DFT results

crystal, system, method, remark, "energy change from the bare film (per cell, taking up H2O, negative if favorable) [eV]"
"freestanding HfO2 membrane with (101) faces and 12 cation layers, derived from the polar oIII polymorph (Pca2_1)", "3 adsorbed H2O per face in a 36 Å² cell, negative face given 1 H⁺ taken from the positive face, polar direction c", one-shot HSE06 on r2SCAN+rVV10 orbitals and geometries, not checked against measurements; the bare film is only metastable, -9.611